Simulation summary

triclinic W₂TiAlO₈ (P-1) by r²SCAN+U → aluminum 3p occupation number per atom 0.6, band center ε_3p − E_VBM of occupied Al states -6.00 eV, titanium 3d occupation number per atom 1.9, band center ε_3d − E_VBM of occupied Ti states -4.95 eV, tungsten 5d occupation number per atom 3.4, band center ε_5d − E_VBM of occupied W states -4.45 eV
La2MgPd3Zn4 (P-4m2) by r²SCAN → average atomic basin volume of lanthanum from Bader analysis 22.7 Å^3, average atomic basin volume of magnesium from Bader analysis 7.0 Å^3, average atomic basin volume of palladium from Bader analysis 24.3 Å^3, average atomic basin volume of zinc from Bader analysis 18.4 Å^3
triclinic C₁₆H₂₂STi (P-1) by r²SCAN+rVV10 → effective mass of electrons at an angle of 29° to [10−1] 8.6 m0, effective mass of electrons at an angle of 19° to [111] 38 m0
monoclinic Pd₂MgK₂O₆ (C2/m) by r²SCAN → potassium 3p occupation number per atom 5.9, band center ε_3p − E_VBM of occupied K states -12.52 eV, palladium 4d occupation number per atom 7.9, band center ε_4d − E_VBM of occupied Pd states -3.40 eV, oxygen 2p occupation number per atom 5.0, band center ε_2p − E_VBM of occupied O states -2.51 eV
cubic RhCa₆Ba₂ (Fm-3m) by r²SCAN → Ba 5d PDOS at E_F (states/eV/Ba atom) 1.66, Ca 3d PDOS at E_F (states/eV/Ca atom) 0.60, Rh 4d PDOS at E_F (states/eV/Rh atom) 0.090
rhombohedral Ti₄InTe₈ (R-3m) by r²SCAN+rVV10 → shortest Ti–Te distance 2.77 Å, shortest In–Te distance 3.07 Å
orthorhombic SnNiLa₂ (Pnma) by r²SCAN → La 5d PDOS at E_F (states/eV/La atom) 0.55, La 4f PDOS at E_F (states/eV/La atom) 0.057, Ni 3d PDOS at E_F (states/eV/Ni atom) 0.24, Sn 5s PDOS at E_F (states/eV/Sn atom) 0.011, Sn 5p PDOS at E_F (states/eV/Sn atom) 0.24
monoclinic ordered Sc₂Te₂.₅S₀.₅ (C2/m) by r²SCAN+rVV10 → solar absorptance at zero transmittance 63 %, fraction of daylight transmitted by a 10-nm-thick film 36 %, energy width ΔE of the hyperbolic window 0.13 eV, average imaginary part of the interband relative permittivity (800–2500 nm) 3.8
orthorhombic GaZnCu₁₄ (Amm2) by r²SCAN → gallium 4p occupation number per atom 3.1, centre of gravity of the occupied Ga 4p states with respect to the Fermi energy -4.30 eV
orthorhombic AlTa₅ (Cmmm) by r²SCAN → modulus of elasticity in shear 62.9 GPa, elastic modulus 170 GPa, Poisson's coefficient ν 0.35, density 14.6 g/cc, incompressibility K 189 GPa, A_U 0.91
orthorhombic Sn₅In₆Mg (Cmmm) by r²SCAN → CIELAB lightness L* 95, redness (a*) 0.00, color parameter b* 0.00, chroma in the CIE L*a*b* colour space 0.00
NbVPt6 (P4/mmm) by r²SCAN → small-sphere absorption in water over the 400–700 nm range 7.1 μm²/μm³, small-sphere absorption in water over the 700–1350 nm range 3.0 μm²/μm³
trigonal Pd₆S (P-31c) by r²SCAN → average atomic basin volume of palladium from Bader analysis 15.9 Å^3, average atomic basin volume of sulfur from Bader analysis 11.9 Å^3
monoclinic C₅H₆N₂OSe (P2₁/c) by r²SCAN+rVV10 → E above hull 149 meV atom⁻¹, crystal binding energy relative to isolated atoms 4.73 eV/atom, density 2.10 g/cc
NaLaScSbO6 (Pc) by r²SCAN → V_zz(Sb) -0.92 ×10²¹ V/m², EFG asymmetry parameter η at the Sb site 0.89, modulus of the antimony nuclear quadrupole coupling e²Qq/h 12.1 MHz, max. NQR freq. (Sb) 3.25 MHz
tetragonal InAu₂Ho₂ (P4/mbm) by r²SCAN → V_zz(In) 7.03 ×10²¹ V/m², EFG asymmetry parameter η at the In site 0.00, modulus of the indium nuclear quadrupole coupling e²Qq/h 131 MHz, max. NQR freq. (In) 21.9 MHz